Computed values

When TaPd$_2$ (No. 71) (c > b > a) is calculated with RPBE + Boltzmann transport with electron-phonon scattering (remark: the same calculation in r2SCAN missed its lab check on Hall coefficients for a constant mean free path; so anisotropic that a polycrystal's value can lie far from the mean), the ordinary weak-field Hall coefficient at 295 K (negative if electron-like) (field along a) is 1.96 ×10⁻¹⁰ m³/C, the ordinary weak-field Hall coefficient at 295 K (negative if electron-like) (field along b) is 0.393 ×10⁻¹⁰ m³/C, the ordinary weak-field Hall coefficient at 295 K (negative if electron-like) (field along c) is 1.35 ×10⁻¹⁰ m³/C, the ordinary weak-field Hall coefficient at 295 K (negative if electron-like) (averaged over directions) is 1.23 ×10⁻¹⁰ m³/C and the phonon-limited Hall mobility at 295 K (from the means over directions) is 7.5 cm²/(V s).